Computed values

* BaNiGe₃ (I4mm): DFT (r2SCAN) stiffness coefficient c11 132 GPa, stiffness coefficient c12 54.7 GPa, stiffness coefficient c13 47.3 GPa, stiffness coefficient c33 128 GPa, stiffness coefficient c44 51.2 GPa, stiffness coefficient c66 50.4 GPa
* Zr₄GeAs₇ (Pm): DFT (r2SCAN) stiffness coefficient c46 6.3 GPa
* C₅H₁₀BrN₃O (P-1): r2SCAN+rVV10 stiffness coefficient c11 29.0 GPa, stiffness coefficient c12 5.7 GPa, stiffness coefficient c13 17.1 GPa, stiffness coefficient c22 20.0 GPa, stiffness coefficient c23 5.4 GPa, stiffness coefficient c33 24.3 GPa
* Na4MgSi2Te6 (C2): r2SCAN+rVV10 stiffness coefficient c44 14.0 GPa, stiffness coefficient c55 19.6 GPa, stiffness coefficient c66 16.1 GPa, stiffness coefficient c15 -2.8 GPa, stiffness coefficient c25 3.1 GPa, stiffness coefficient c35 -1.1 GPa
* Ag₃FeV₂O₈ (C2/c): r2SCAN+U stiffness coefficient c44 24.2 GPa, stiffness coefficient c55 12.9 GPa, stiffness coefficient c66 33.1 GPa, stiffness coefficient c15 13.2 GPa, stiffness coefficient c25 8.3 GPa, stiffness coefficient c35 18.2 GPa
* LiMgVO₄ (Cmcm): DFT (r2SCAN) stiffness coefficient c44 63.2 GPa, stiffness coefficient c55 45.8 GPa, stiffness coefficient c66 52.3 GPa
* CaMg₈Cu₄ (I4/mmm): DFT (r2SCAN) stiffness coefficient c11 119 GPa, stiffness coefficient c12 17.0 GPa, stiffness coefficient c13 30.5 GPa, stiffness coefficient c33 103 GPa, stiffness coefficient c44 19.5 GPa, stiffness coefficient c66 16.0 GPa
* Na₃Mg₂NpS₆ (C2/m): DFT (r2SCAN) stiffness coefficient c44 28.6 GPa, stiffness coefficient c55 28.6 GPa, stiffness coefficient c66 28.8 GPa, stiffness coefficient c15 -3.2 GPa, stiffness coefficient c25 3.0 GPa, stiffness coefficient c35 0.3 GPa
* Mg4MnTe4Se (I-4): r2SCAN+rVV10 stiffness coefficient c11 56.3 GPa, stiffness coefficient c12 32.3 GPa, stiffness coefficient c13 36.3 GPa, stiffness coefficient c33 52.4 GPa, stiffness coefficient c44 19.4 GPa, stiffness coefficient c66 15.3 GPa
* In₂Nb₃Cl₉ (C2/m): DFT (r2SCAN) stiffness coefficient c46 -0.6 GPa
* Sc6HfS8 (Fm-3m): DFT (r2SCAN) stiffness coefficient c11 220 GPa, stiffness coefficient c12 32.0 GPa, stiffness coefficient c44 42.0 GPa
* Ca₂(BO₃)Cl (P2₁/c): DFT (r2SCAN) stiffness coefficient c11 85.3 GPa, stiffness coefficient c12 49.2 GPa, stiffness coefficient c13 46.5 GPa, stiffness coefficient c22 141 GPa, stiffness coefficient c23 52.2 GPa, stiffness coefficient c33 116 GPa
* Mn2Pd4Pt3 (C2/m): DFT (r2SCAN) stiffness coefficient c46 -3.4 GPa
* Ti₃Ga₅ (Pmmm): DFT (r2SCAN) stiffness coefficient c44 84.6 GPa, stiffness coefficient c55 75.9 GPa, stiffness coefficient c66 95.1 GPa
* Co₂O(PO₄) (C2/c): r2SCAN+U stiffness coefficient c46 -6.9 GPa
* KTh₂(PO₄)₃ (C2/c): DFT (r2SCAN) stiffness coefficient c44 46.2 GPa, stiffness coefficient c55 52.5 GPa, stiffness coefficient c66 34.6 GPa, stiffness coefficient c15 1.7 GPa, stiffness coefficient c25 7.5 GPa, stiffness coefficient c35 0.9 GPa